First-principles data

- 4H-SiC [P63mc, no. 186], B atom occupying a C lattice site paired with a Cl atom occupying a C lattice site (B_C–Cl_C), 4H structure, charge state -2, defect point group C1: HSE06 at r2SCAN's lattice average distance between the defect B atom and 4 neighboring Si atoms 1.900 angstrom